First-principles data

Task: estimate the WC result for Mg₃Y₃AgSi₂ (No. 189).
Answer: density of states within about 0.2 eV of the Fermi energy 0.348 states/eV per atom

Task: estimate the r2SCAN result for Zr₄CN₃ (No. 38).
Answer: density of states within about 0.2 eV of the Fermi energy 0.605 states/eV per atom

Task: estimate the LDA (VWN) result for WRuCu₂ (No. 139).
Answer: density of states within about 0.2 eV of the Fermi energy 0.579 states/eV per atom and avg. Fermi velocity vF 4.885 10⁵ m/s

Task: estimate the HSEsol+SOC result for Zr3Nb3Ir2 (R32) (on the lattice of Ti3Nb3Ir2).
Answer: density of states within about 0.2 eV of the Fermi energy 0.520 states/eV per atom

Task: estimate the PBEsol result for NbMo₂CN₂ (No. 38).
Answer: density of states within about 0.2 eV of the Fermi energy 0.327 states/eV per atom, G_VRH 242.6 GPa, VRH Young's modulus 596.1 GPa, Drude ħω_p (rms average over x, y and z) 4.345 eV, (ρλ)_avg over directions 12.84 10⁻¹⁶ Ω m² and VRH Poisson's ratio 0.229

Q: What does HSE06 give for Mg3PdAl3Ge2 (P-62m)?
A: The density of states within about 0.2 eV of the Fermi energy is 0.163 states/eV per atom.

Task: estimate the r2SCAN result for Al₄NAs₃ (No. 38) (biaxially strained by +1.5% in the (001) plane) (remark: doubtful: the average over energy may be far from the value at the Fermi level itself, and can even change the other way).
Answer: density of states within about 0.2 eV of the Fermi energy 0.079 states/eV per atom

Q: What does vdW-DF3-opt1 give for Ca₂RuGaN (No. 123)?
A: The density of states within about 0.2 eV of the Fermi energy is 0.305 states/eV per atom.

Task: estimate the PBEsol result for HfMoNb₂Ge₂ (No. 107).
Answer: density of states within about 0.2 eV of the Fermi energy 0.658 states/eV per atom

Task: estimate the HSEsol+SOC result for ZrVSb (No. 139).
Answer: density of states within about 0.2 eV of the Fermi energy 0.383 states/eV per atom

Task: estimate the WC result for YPdP (No. 194).
Answer: density of states within about 0.2 eV of the Fermi energy 0.375 states/eV per atom

Q: What does WC give for BaPt₃Ga₄ (No. 123)?
A: The density of states within about 0.2 eV of the Fermi energy is 0.469 states/eV per atom.

Q: What does HSE06 give for Co5IrNi3 (P31m) (remark: doubtful: the cell isn't fully relaxed)?
A: The density of states within about 0.2 eV of the Fermi energy is 0.303 states/eV per atom, the spin polarization ratio near the Fermi energy is -15.95 % and the maximum local spin moment is 2.198 μ_B.

Task: estimate the PBEsol result for L12 Pt₃In (No. 221).
Answer: density of states within about 0.2 eV of the Fermi energy 0.745 states/eV per atom, avg. Fermi velocity vF 3.981 10⁵ m/s, Drude ħω_p (rms average over x, y and z) 4.945 eV and (ρλ)_avg over directions 9.432 10⁻¹⁶ Ω m²

Task: estimate the HSE03 result for hafnium indium carbide (No. 160).
Answer: density of states within about 0.2 eV of the Fermi energy 0.198 states/eV per atom and avg. Fermi velocity vF 7.157 10⁵ m/s

Q: What does r2SCAN-L give for MoAuAl (I4mm)?
A: The density of states within about 0.2 eV of the Fermi energy is 0.518 states/eV per atom and the avg. Fermi velocity vF is 4.165 10⁵ m/s.